Calculated properties

PBEsol gives RuNiAl2 (space group P4/mmm) a formation energy of -0.7 eV/atom. PBEsol predicts that MgAlInS2Te2 (space group C2) (remark: doubtful) has a hole mass (harmonic mean over directions) of 0.391 m_e.